crystal  symmetry  method  magnetic moment [μ_B/atom]
monoclinic MgSi10N14  P2_1/m, monoclinic  r²SCAN  0.00
hexagonal IrMn3  P6_3/mmc, hexagonal  r²SCAN  1.00
monoclinic SnAuHgRbTe4  C2, monoclinic  r²SCAN  0.00
orthorhombic Ir3PdO8  Cmmm, orthorhombic  r²SCAN  0.00
trigonal Al2OSe2  P-3m1, trigonal  HSE06  0.00
cubic Pd8Lu3Sb4  Fm-3m, cubic  r²SCAN  0.00
SrCaSn2O6  R-3  HSE06  0.00
rhombohedral RhRu3  R-3m, rhombohedral  r²SCAN  0.00
Zr3Ta2O11  C2  r²SCAN  0.00
cubic TlTe  Fm-3m, cubic  r2SCAN+rVV10  0.00
cubic PtSrPH  P2_13, cubic  r2SCAN+rVV10  0.00
tetragonal ordered Sn0.75Ge0.25  I-42d, tetragonal  r²SCAN  0.00